DFT results

HSE06 predicts that Mg3STe2 (Imm2) (remark: without LO-TO splitting) has a highest zone-center phonon frequency of 325 cm-1.
PBEsol predicts that magnesium lithium tin telluride (MgLi2SnTe4) (I-4) (external pressure of 1 GPa) (remark: without LO-TO splitting) has a highest zone-center phonon frequency of 355 cm-1.
PBEsol predicts that Mg2Ti2Zr (I4/mmm) (remark: without LO-TO splitting) has a highest zone-center phonon frequency of 252 cm-1.
PBEsol predicts that LiYPtSi (F-43m) (remark: without LO-TO splitting) has a highest zone-center phonon frequency of 354 cm-1.
r2SCAN gives potassium bismuth zirconium oxide (KBiZr2O6) (P4mm) (remark: without LO-TO splitting) a highest zone-center phonon frequency of 771 cm-1.
r2SCAN predicts that the Pt-Ni-Co compound PtNi2Co3 (P4/mmm) (remark: without LO-TO splitting) has a highest zone-center phonon frequency of 266 cm-1.
PBEsol predicts that scandium ruthenium cobalt carbide (ScRuCo2C) (P4/mmm) ((001) plane strained biaxially by -1%) (remark: without LO-TO splitting) has a highest zone-center phonon frequency of 617 cm-1.
r2SCAN predicts that the Pt-Au-Zn-Hg compound Pt3Au6ZnHg2 (Cmm2) (remark: without LO-TO splitting) has a highest zone-center phonon frequency of 164 cm-1.
SevenNet-0 (machine-learned potential) predicts that the Ca-Fe-Al compound CaFe2Al3 (P4/mmm) (remark: without LO-TO splitting) has a highest zone-center phonon frequency of 275 cm-1.
PET-OMAD-S (machine-learned potential) gives the Nb-Zn compound Nb5Zn (P-62m) (remark: without LO-TO splitting) a highest zone-center phonon frequency of 210 cm-1.
GAM predicts that the Ca-Mg-Pd-Al compound CaMgPd2Al2 (P-3m1) (remark: doubtful: it relaxed to a cell whose proportions differ from the given one's by over 8%; without LO-TO splitting) has a highest zone-center phonon frequency of 360 cm-1.
PBEsol predicts that CuAgB2S4 (I-4) (remark: without LO-TO splitting) has a highest zone-center phonon frequency of 650 cm-1.